First-principles data

a-GaZnO (Ga:Zn = 1:2), Zn atom (bonded to 3 O; to 4 O without the defect; 1.89 Å from the defect) at an O vacancy holding one H (charge -1; as H on metal; the missing O was bonded to 1 Ga and 3 Zn; nearest metals Zn at 1.8 Å, Zn at 1.9 Å, Zn at 1.9 Å, Ga at 2.3 Å and Zn at 3.2 Å) | r2SCAN (remark: not checked against measurements; a learned potential made the glass; metals trap two of the electrons, and in HSE06 such forms are almost never as stable as charge +1; without the cell's charged background, about 0.2 eV higher per unit of positive charge; with the core hole its sign may differ) | initial-state Zn 1s binding energy relative to the average for zinc in the defect-free film: 0.12 eV | initial-state chemical shift of the Zn 1s XPS binding energy from the same atom's defect-free value: 0.48 eV
a-GaZnO (Ga:Zn = 1:5), Zn atom (bonded to 4 O; 3.14 Å from the defect) at interstitial H (charge +1; as a hydroxyl; nearest metals Zn at 2.3 Å, Zn at 2.4 Å, Zn at 2.4 Å, Ga at 2.6 Å and Zn at 3.1 Å) | r2SCAN (remark: not checked against measurements; a learned potential made the glass; includes a lasting rearrangement of the glass; without the cell's charged background, about 0.2 eV higher per unit of positive charge; with the core hole its sign may differ) | initial-state Zn 1s binding energy relative to the average for zinc in the defect-free film: 0.49 eV | initial-state chemical shift of the Zn 1s XPS binding energy from the same atom's defect-free value: 0.13 eV
non-crystalline In–Ga–Zn oxide with [In]:[Ga]:[Zn] = 1:3:6, Zn atom (neighbours O at 1.93, 2.01 and 2.04 Å; H at 1.64 Å; nearest metal Zn at 2.92 Å; 1.64 Å from the defect) at an O vacancy holding two H (charge +2; as one H on metal and a hydroxyl; the missing O was bonded to 4 Zn; nearest metals Zn at 1.8 Å, Zn at 2.1 Å, Zn at 2.7 Å, Zn at 2.9 Å and Ga at 3.5 Å) | r2SCAN (remark: not checked against measurements; a learned potential made the glass; without the cell's charged background, about 0.2 eV higher per unit of positive charge; with the core hole its sign may differ) | initial-state Zn 1s binding energy relative to the average for zinc in the defect-free film: 0.66 eV | initial-state chemical shift of the Zn 1s XPS binding energy from the same atom's defect-free value: 0.83 eV
a-GaZnO (Ga:Zn = 1:1), Zn atom (bonded to 4 O; 3.85 Å from the defect) at an O vacancy holding two H (charge +2; as one H on metal and a hydroxyl; the missing O was bonded to 2 Ga and 1 Zn; nearest metals Ga at 1.8 Å, Zn at 2.2 Å, Ga at 2.9 Å, Zn at 3.1 Å and Ga at 3.2 Å) | r2SCAN (remark: not checked against measurements; a learned potential made the glass; without the cell's charged background, about 0.2 eV higher per unit of positive charge; with the core hole its sign may differ) | initial-state Zn 1s binding energy relative to the average for zinc in the defect-free film: 0.39 eV | initial-state chemical shift of the Zn 1s XPS binding energy from the same atom's defect-free value: 0.57 eV
a-InZnO (In:Zn = 1:3), Zn atom (bonded to 4 O; 2.57 Å from the defect) at interstitial H (charge +1; as a hydroxyl; nearest metals Zn at 2.4 Å, Zn at 2.4 Å, Zn at 2.6 Å, In at 2.6 Å and In at 2.9 Å) | r2SCAN (remark: not checked against measurements; a learned potential made the glass; without the cell's charged background, about 0.2 eV higher per unit of positive charge; with the core hole its sign may differ) | initial-state Zn 1s binding energy relative to the average for zinc in the defect-free film: 0.12 eV | initial-state chemical shift of the Zn 1s XPS binding energy from the same atom's defect-free value: 0.02 eV